* CdZnSeTe(010) surface (Cc), 17.2 Å film: DFT-PBEsol calculated band-gap energy 1.22 eV